When the electron-induced dipolar dissociation of gaseous InH2(NiPr2) into H⁻ and InH(NiPr2)⁺ is calculated with r2SCAN-D4//ωB97X-D3(BJ) (remark: not checked against measurements), the thermochemical reaction threshold ΔE(0 K) is 8.08 eV. We ran B2GP-PLYP-D3(BJ)//ωB97X-D3(BJ) on the gas-phase dissociative electron attachment e⁻ + pyridazine → C4H3N2 (SMILES [c]1ccnnc1) + H⁻ (remark: not checked against measurements) and found that its thermochemical reaction threshold ΔE(0 K) is 4.26 eV. We ran CCSD(T)//ωB97X-D3(BJ) on the gas-phase dissociative electron attachment e⁻ + SiMe3(nPr) → SiMe2(nPr) + CH3⁻ (remark: not checked against measurements) and found that its thermochemical reaction threshold ΔE(0 K) is 3.90 eV. We ran B2GP-PLYP-D3(BJ)//ωB97X-D3(BJ) on the gas-phase ion-pair formation e⁻ + MoCl5(NMe3) → MoCl5⁻ + NMe3⁺ + e⁻ (remark: not checked against measurements) and found that its thermochemical reaction threshold ΔE(0 K) is 4.74 eV. When the gas-phase ion-pair formation e⁻ + CH2FCHF → CH2FCH⁺ (rearranged) + F⁻ + e⁻ (parent molecule: 1,2-difluoroethyl radical) is calculated with r2SCAN-D4//ωB97X-D3(BJ) (remark: not checked against measurements), the thermochemical reaction threshold ΔE(0 K) is 8.89 eV. We ran CCSD(T)//ωB97X-D3(BJ) on the dissociative attachment process e + GeOF → O⁻ + GeF in the gas phase (remark: not checked against measurements) and found that its thermochemical reaction threshold ΔE(0 K) is 2.64 eV. We ran ωB97M-V//ωB97X-D3(BJ) on the gas-phase dissociative ionization e⁻ + Si(NEt2) → Si + NEt2⁺ (rearranged) + 2 e⁻ (remark: not checked against measurements) and found that its thermochemical reaction threshold ΔE(0 K) is 8.97 eV. When the gas-phase dissociative ionization e⁻ + MoO2Cl2(py) → MoO2Cl(py) + Cl⁺ + 2 e⁻ (py: pyridine) is calculated with r2SCAN-D4//ωB97X-D3(BJ) (remark: not checked against measurements), the thermochemical reaction threshold ΔE(0 K) is 16.48 eV. When the gas-phase dissociative electron attachment e⁻ + CF3SO3H → CF3SO3 + H⁻ (parent molecule: trifluoromethanesulfonic acid) is calculated with B2GP-PLYP-D3(BJ)//ωB97X-D3(BJ) (remark: not checked against measurements), the thermochemical reaction threshold ΔE(0 K) is 4.12 eV. When dissociative electron ionisation of an isolated SO2Br molecule giving neutral SOBr, O⁺ and 2 outgoing electrons is calculated with CCSD(T)//ωB97X-D3(BJ) (remark: not checked against measurements), the thermochemical reaction threshold ΔE(0 K) is 17.20 eV. We ran r2SCAN-D4//ωB97X-D3(BJ) on the gas-phase dissociative ionization e⁻ + GeCl3(Me-amd) → GeCl2(Me-amd)⁺ + Cl + 2 e⁻ (Me-amd: N,N'-dimethylacetamidinato) (remark: not checked against measurements) and found that its thermochemical reaction threshold ΔE(0 K) is 9.63 eV. We ran r2SCAN-D4//ωB97X-D3(BJ) on the electron-induced dipolar dissociation of gaseous CH2FI into F⁻ and CH2I⁺ (remark: not checked against measurements) and found that its thermochemical reaction threshold ΔE(0 K) is 9.71 eV. When electron-impact ion-pair formation from gas-phase MoH4 giving rearranged MoH3⁺ and H⁻ is calculated with ωB97M-V//ωB97X-D3(BJ) (remark: not checked against measurements), the thermochemical reaction threshold ΔE(0 K) is 9.19 eV. When the gas-phase electron-impact dissociative ionization e + TaCl3(NH2) → TaCl3⁺ + NH2 + 2e is calculated with B2GP-PLYP-D3(BJ)//ωB97X-D3(BJ) (remark: not checked against measurements), the thermochemical reaction threshold ΔE(0 K) is 11.61 eV. When the gas-phase dissociative ionization e⁻ + BMe2(OCH2CF3) → BMe2⁺ + OCH2CF3 + 2 e⁻ is calculated with r2SCAN-D4//ωB97X-D3(BJ) (remark: not checked against measurements), the thermochemical reaction threshold ΔE(0 K) is 11.66 eV. When the gas-phase dissociative ionization e⁻ + SiMe2(NMe2) → SiMe2 + NMe2⁺ + 2 e⁻ is calculated with B2GP-PLYP-D3(BJ)//ωB97X-D3(BJ) (remark: not checked against measurements; a ground state's spin is unsure; the ion is taken intact, though it has a lower isomer), the thermochemical reaction threshold ΔE(0 K) is 11.77 eV.